Simulation summary

crystal  space group  case  functional  remark  result
α-cristobalite SiO2(101) with 4.9 single silanols per nm²  -  etch step (*O)2SnF2 + HCl(g) → (*O)SnClF2 + *OH (HCl breaking the Sn-O back bond; once the site has reacted with 1 HF; Sn in place of the reacting Si atom; the site also has a dative bond to *OH), 1.63 nm² cell  r2SCAN+rVV10  a lower adsorbed state, with the proton already passed, may exist  ΔZPE_ads (before reaction) 0.06 eV
Zn and Si co-doped wurtzite GaN (16.7% and 16.7% of cation sites, respectively)  -  (0001) epitaxial film, 0% biaxial strain, alloy modeled by one Ga32Zn8Si8N48 SQS  DFT (r2SCAN)  not checked against measurements  lattice parameter a 3.155 Å; cell length c 5.138 Å
breakdown of B2 already adsorbed on mixed aluminum/scandium-terminated Al3Sc(111) into 2 adsorbed boron atoms  -  -  harmonic transition-state theory on rev-vdW-DF2  this method missed its lab check on barriers; the surface itself rearranges; an adsorbed atom has sunk below the surface; the saddle has no imaginary mode on a rigid slab  decadic logarithm of the forward rate coefficient in s⁻¹ at 200 °C -15.8; decadic logarithm of the forward rate coefficient in s⁻¹ at 300 °C -10.7; decadic logarithm of the forward rate coefficient in s⁻¹ at 400 °C -7.1; log10 of the reverse rate constant in s⁻¹ at 300 °C, per site at unit coverages -3.4
gaseous BMe2(OEt)  -  name: ethoxydimethylborane  ωB97X-D3(BJ)  -  Hirshfeld charge q(B) 0.22 e; Hirshfeld fragment charge per coordinated methyl group -0.07 e; stockholder (Hirshfeld) charge on the EtO ligand -0.07 e
solid Sc(C8H17N2)3 (C8H17N2 has SMILES CC[N-]C(C)=NC(C)(C)C)  -  hypothetical molecular crystal built by substitution into the Gd analogue's structure, P21/c, 4 f.u. per primitive cell  PBE0-D4//rev-vdW-DF2  the same calculation in rev-vdW-DF2 missed its lab check on differences between like compounds  sublimation energy at 0 K without ZPE 111.3 kJ/mol; ΔH_sub(298 K) estimated as ΔE_static − 2RT 106.4 kJ/mol; static sublimation energy (D4 dispersion term only) 148.1 kJ/mol
the third transition state in the aqueous cleavage of the Si-N bond of SiF3-N(SiH3)2 (a cluster model of silicon nitride) by water (helped by ethylenediamine)  -  3 further explicit waters, etchant at 1 mol/L, associative path; at this point: Si-O forms and H transfer  B3LYP-D4/C-PCM  -  interatomic distance r(Si-N) for the bond to the departing group 1.775 Å; imaginary-mode frequency νi (magnitude) 50 cm-1; forming Si–O bond distance 2.859 Å; angle θ between the incipient bond and the bond to the leaving group (LG) 79 °
OH/NH-covered β-Si3N4(0001), with 6.0 OH nm⁻² and 6.0 NH nm⁻²  -  reaction O-H* + Ru(EtCp)2 → O-Ru(EtCp)* + EtCpH (Ru(EtCp)2 = bis(ethylcyclopentadienyl)ruthenium) at a full inhibitor layer of (dimethylamino)trimethylsilane (bound by SiMe3(NMe2) + H* → SiC3H9* + C2H7N; 2.0 per nm²), 1.50 nm² supercell, gas pressure 10 Pa  transition-state theory on rev-vdW-DF2//r2SCAN+rVV10  not checked against measurements; an unconfirmed saddle; the slab has a lower form; with estimated vibrations  Ea(from adsorbed state, 250 °C) in the Arrhenius rate law 3.43 eV; log k (base 10, k in s⁻¹) for the surface reaction from the adsorbed state at 250 °C -19.9; log10 kr (reverse reaction, kr in s⁻¹) at 250 °C 11.5; log10 of the reaction probability at 250 °C -33.8
a-GaZnO (Ga:Zn = 1:1)  -  O atom (of a hydroxyl; neighbours Zn at 1.95 Å (which has 4 O), Zn at 1.95 Å (4 O), Zn at 2.35 Å (4 O); H at 0.970 Å; 0.97 Å from the defect) at interstitial H (charge +1; as a hydroxyl; nearest metals Zn at 2.3 Å, Zn at 2.4 Å, Zn at 2.5 Å, Zn at 2.8 Å and Zn at 3.2 Å)  DFT (r2SCAN)  such values missed their lab check; a learned potential made the glass  C_Q(¹⁷O) -6.47 MHz; asymmetry parameter of the nuclear quadrupole interaction 0.61
the gas-phase dissociation Hf(NMe2)2(NEtMe) → Hf(NMe2)2 + NEtMe  -  -  PBE0-D3(BJ)//ωB97X-D3(BJ)  not checked against measurements  BDE at 0 K 3.73 eV
bare W(110)  -  tetrakis(dimethylamido)hafnium adsorbed on a full inhibitor layer of trimethoxy(phenyl)silane (bound by SiPh(OMe)3 → SiC9H13O3* + ½ H2; 1.3 per nm²), less one molecule per cell,, 1.48 nm² cell  transition-state theory on r2SCAN+rVV10  not checked against measurements; with estimated vibrations  kB T² d ln k_des/dT for molecular desorption at 250 °C 2.93 eV; log10 A (s⁻¹), molecular desorption, 250 °C 23.7; log10[k_des,mol (s⁻¹)] at 150 °C -11.2; log10[k_des,mol (s⁻¹)] at 250 °C -4.5; log10[k_des,mol (s⁻¹)] at 350 °C 0.0
one Li atom on a free-standing octahedral (1T) TiS2 monolayer missing one S atom from the upper face and a nearest S atom from the lower face  -  relaxed adsorption geometry  r2SCAN+rVV10  -  Bader effective charge of Li, positive for electron loss 0.91 e; closest Li–S distance 2.36 Å
wurtzite AlN  P63mc  Mg on Al's site next to a vacancy of Al, in its lowest form at each charge  DFT (r2SCAN)  the spin is unsure; not checked against measurements  relaxation volume of the defect with charge 0 10.3 Å3; biaxial strain coefficient of the formation energy, (001) plane, tensile strain positive, charge state q = 0 -241 meV/%; rate of change of the formation energy with uniaxial-stress tensile strain along [100], q = 0, lowest value over orientations -87 meV/%; rate of change of the formation energy with uniaxial-stress tensile strain along [100], q = 0, highest value over orientations -85 meV/%
F-decorated asymmetric Σ75 (3 -4 0)/(2 -11 10) grain boundary (52.2°) in bcc Mo  -  lowest-lying configuration found, 2.69 solute atoms nm⁻²  RPBE  not checked against measurements; the solute changed the boundary's structure; a lower structure may exist  E_seg relative to the most stable site in bulk Mo, averaged per solute atom (negative if bound) -3.21 eV
an interstitial N2 molecule in amorphous In-Zn oxide (In:Zn = 5:1)  -  at a site beside a void where it rests at charge 0 as an N2 molecule, with N bonded to no metal, and N bonded to In at 2.61 Å, Fermi level at the conduction band minimum, against N2 gas  DD-PBE0  a learned potential made the glass; not checked against measurements; without dispersion; one site in one model  ΔEf (charge 0) 1.23 eV
gaseous AuF  -  name: gold monofluoride  r2SCAN-D4//ωB97X-D3(BJ)  not checked against measurements  vertical electron affinity (VEA) 2.28 eV; adiabatic electron affinity (AEA) 2.35 eV; anion vertical electron detachment energy (VEDE) 2.63 eV
Lu-substituted wurtzite GaN (8.33% cation-site substitution)  -  (0001) film, 0% biaxial strain, Ga44Lu4N48 SQS cell, homogeneous polarization switching via the h-BN-like structure  r2SCAN+rVV10  -  V‡ per cation site 22.77 Å3; c/a ratio at the transition state 1.573; calculated band gap (at the transition state) 2.26 eV
the gas-phase dissociative electron attachment e⁻ + SiH3F → SiH2F + H⁻  -  -  ωB97M-V//ωB97X-D3(BJ)  not checked against measurements  thermodynamic threshold energy at 0 K 3.24 eV
*SiHCl → *SiH + *Cl on Mo5Si3(110) (Si-terminated)  -  -  harmonic transition-state theory on rev-vdW-DF2  this method missed its lab check on barriers  decadic logarithm of the forward rate coefficient in s⁻¹ at 200 °C 4.4; decadic logarithm of the forward rate coefficient in s⁻¹ at 300 °C 5.8; decadic logarithm of the forward rate coefficient in s⁻¹ at 400 °C 6.8; log10 of the reverse rate constant in s⁻¹ at 300 °C, per site at unit coverages 2.9
bare Ir(111) following fluorine adsorption, 5.2 × 10¹⁴ cm⁻² F added  -  0.76 nm² supercell  r2SCAN+rVV10  -  number of back bonds broken in the simulation cell 0.0
V_O–2H complex near the interface of a-Al2O3 on a-InGaZnO4  -  a-Al2O3 side of interface 1, d = 1.2 Å  hybrid DFT (HSE06)  one site in one model; a metastable level; the passivant doesn't stay bonded at the defect; includes a wider rearrangement of the stack; its depth differs with its charge; this method missed its lab check  thermodynamic transition level ε(+3/+2) relative to the valence band maximum of amorphous InGaZnO4 1.77 eV
gaseous RuOF4  -  -  PW6B95-D3(BJ)//ωB97X-D3(BJ)  -  triplet energy relative to the singlet state 29.9 kJ/mol
gas-phase reaction Si(iBu)4 → SiH(iBu)3 + Me2C=CH2  -  -  transition-state theory on PBE0-D3(BJ)  not checked against measurements  log10(k∞/s⁻¹) at 200 °C -22.3; log10(k∞/s⁻¹) at 300 °C -15.9; log10(k∞/s⁻¹) at 400 °C -11.4
V_O in amorphous In-Ga-Zn-O (In:Ga:Zn = 1:4:1 at. ratio)  -  -  hybrid DFT (HSE06)  a learned potential made the glass; not checked against measurements; the RPA puts such levels lower in energy; some of its traps are shallow in r2SCAN, and may ionise in a larger cell  standard deviation of the ε(+2/0) transition level across defect sites 0.36 eV; site-to-site variation (standard deviation) of the +2/0 level, after any energetically favourable hop at each charge 0.34 eV; site-to-site spread (SD) of the +2/0 CTL, both charge states held at one site 0.36 eV
diamond cubic silicon  -  interstitial sodium atom (Na_i), defect charge +1, concentration 1e20 cm⁻³, carrier-phonon scattering not included  HSE06 (partly with r2SCAN force constants) + T-matrix and Boltzmann transport  the same calculation in r2SCAN missed its lab check on dopants that give free carriers  κL reduction at 300 K 31 %; Δ(1/κ) at 300 K 2.6 m K/kW